Computed values

formula; symmetry; method; remark; enthalpy of mixing ΔH_mix from the P63/mmc end members AuCoO2 and NaCoO2 [meV atom⁻¹]
Na3AuCo4O8; Imm2; DFT-r2SCAN; doubtful: the cell and its end members may not have kept one structure; 47.42